Simulation summary

formula  space group  system  functional  remark  result  measured
InGaP2  P3m1  +3% uniaxial strain along [11-20]  GW (G0W0@PBE)  -  calculated smallest valence-to-conduction band gap at the same k-point 1.100 eV  unstrained Ga0.5In0.5P (alloy, F-43m): band gap = 1.9 eV (298 K, direct, random alloy (disordered Ga/In))
rhombohedral O3SiZn  R32  +3% uniaxial deformation along [11-20]  PBE  -  calculated smallest valence-to-conduction band gap at the same k-point 3.500 eV  -
orthorhombic ordered Sn0.5Ge0.5O2  Cmmm  +2% uniaxial deformation along [001]  WC  doubtful: it includes the strain energy of another functional's geometry  energy relative to the unstrained structure 7.441 meV per atom  -
trigonal CHfN2Ti2  P3m1  -  PET-OMAD-S (machine-learned potential)  -  second-order elastic constant C44 191.0 GPa; Poisson's ratio (Hill) 0.226; longitudinal sound velocity vl (polycrystalline) 7.466 km s⁻¹; transverse sound velocity vt of the polycrystalline aggregate 4.442 km s⁻¹; Debye temperature from elastic wave velocities 674.1 K  -
MoReS4  -  free-standing 2D crystal  PBE+rVV10L  -  density of states N(E) averaged over approximately EF ± 0.2 eV 0.496 states/eV per atom  -
tetragonal As2SnZn  I-42d  at the lattice parameters of ZnGeAs2  PBEsol  -  mean distance to the closest neighbouring atom 2.399 angstrom; average nearest-neighbor distance at the 4-coordinate Sn site 2.540 angstrom  -
hexagonal ClGa2P  P-6m2  -  PBE  -  hole eff. mass (directional harmonic avg.) 1.013 m_e  -
PbCdS2  P3m1  -  PBE  -  CBM effective mass 0.42 m_e  -
monoclinic Al5InN6  Cm  (100) plane strained biaxially by +2.4%, remaining dimensions unchanged  PBEsol  -  calculated E_gap 2.42 eV  -
trigonal Ag5CuSn6  P-3m1  -  PBE+D3(BJ)  -  volume per atom 22.0 Å^3/atom  -
tetragonal ordered In0.25Sc0.5Al0.25N  P-4m2  +1.5% (001) biaxial strain  r2SCAN  -  calculated smallest valence-to-conduction band gap at the same k-point 2.222 eV  -
hexagonal AsBa3Bi  P63/mmc  -  PBE  -  volume per atom 44.3 Å^3/atom  -
trigonal CrHfN3Nb  P3m1  under uniaxial strain of +2% in the [0001] direction, other dimensions fixed  AM05  -  net spin moment 0.38 μ_B/atom  -
LiBiO3  R-3c  -  SevenNet-0 (machine-learned potential)  without LO-TO splitting  ω_max(Γ) 573 1/cm  -
trigonal O2Sn  P3221  -  r2SCAN  -  E_f -1.45 eV per atom  O2Sn (rutile, P42/mnm): formation enthalpy = -138.8 kcal/mol
orthorhombic ordered W0.5Mo1.5Ta0.5Nb0.5  Cmm2  -  LDA  -  volume per atom 15.8 Å^3/atom  -